Computed values

When orthorhombic AlIn5Ga2N6As2 in Imm2 is calculated with r2SCAN+rVV10 (remark: doubtful: it includes the strain energy of another functional's geometry), the In3GaN3As–Al3GaN3As mixing energy (Amm2 endmembers as reference) is 42.17 meV per atom.